- rhenium (P63/mmc), free-standing 0.74 nm diameter [2-1-10] nanowire, 8 atoms per unit cell: r²SCAN (remark: this method missed its lab check on elements' work functions; partly reconstructed from the ideal cut) work function 4.61 eV
- zinc-blende ZnS, Sr_Zn: HSE (remark: not converged with the cell's size) zero-phonon line for electron capture in charge state +1 3.22 eV, reorganisation energy λ for electron capture by a centre of charge +1 0.66 eV, average phonon energy for electron capture in charge state +1 25 meV, classical energy barrier to non-radiative electron capture by the defect in charge state +1 2.48 eV, Eem (radiative e⁻ capture, initial charge +1) 2.56 eV, emission bandwidth at 300 K for electron capture by a center of charge +1 0.45 eV